amorphous SiO2 with 4.1 OH per nm², reaction O-H* + MoCl5 → O-MoCl4* + HCl at a full inhibitor layer of bis(dimethylamino)dimethylsilane (bound by SiMe2(NMe2)2 + H* → SiC4H12N* + C2H7N; 2.1 per nm²), 1.45 nm² cell by HSE06-D3(BJ)//r2SCAN+rVV10 (remark: not checked against measurements; one patch of a glass that a learned potential made; the slab has a lower form) → reaction energy including product desorption, relative to the separated reactants 0.25 eV
HI_ads → H_ads + I_ads on RhAl(110), Al/Rh-terminated by rev-vdW-DF2 (remark: not checked against measurements) → reaction energy for separately adsorbed reactants and products -1.85 eV